Simulation summary

crystal; symmetry; system; functional; result
InGa3Te4; P3m1; -; PBE+D3(BJ); "lattice constant a 4.125 Å; lattice constant c 16.89 Å"
6H-carborundum; #186; Al dopant on a Si site (site 1 of 3), 1 in 24; GGA-PBEsol; "lattice constant a 3.088 Å; lattice constant c 15.20 Å; mean distance from the doped site to its 4 nearest neighbours 1.979 Å; change in volume per atom 0.668 %"
trigonal C2 Nb2 Ta1 Ti1; #156; vanadium dopant on a Ta site, 1 in 4; GGA-PBEsol; "lattice constant a 3.067 Å; lattice constant c 9.780 Å; mean distance from the doped site to its 3 nearest neighbours 2.050 Å; change in volume per atom -1.337 %"
trigonal Al2 Ga3 In1 N6; #156; Cd dopant on an Al site (site 2 of 2), 1 in 6; GGA-PBEsol; "lattice constant a 3.235 Å; lattice constant c 15.84 Å; mean distance from the doped site to its 4 nearest neighbours 2.217 Å; change in volume per atom 2.250 %"